Q: What does phonons alone in r2SCAN, at 300 K give for CsCl-type LiPd in Pm-3m?
A: The electronic mean free path ℓ at T = 300 K calculated with r²SCAN is 41.7 nm.

Task: estimate the r2SCAN+rVV10 result for PdSeS in P212121 (temperature: 300).
Answer: lattice thermal conductivity along the most conductive direction at 300 K (dispersion-corrected r2SCAN) 19.7 W/mK, κ_lat anisotropy (most conductive over least conductive direction) at T = 300 K in r2SCAN with a dispersion correction 9.4, direction-averaged phonon thermal conductivity of the isotopically pure crystal at 300 K from the Boltzmann transport equation with r2SCAN 13.30 W/mK, average frequency-normalised phonon broadening at 300 K from r2SCAN including dispersion interactions 0.7 %, four-phonon scattering fraction for heat-carrying modes at 300 K from the Boltzmann transport equation with r2SCAN 10 % and phonon mean-free-path at a normalised accumulated thermal conductivity of 0.5 at 300 K (Peierls–Boltzmann equation, r²SCAN) 77.6 nm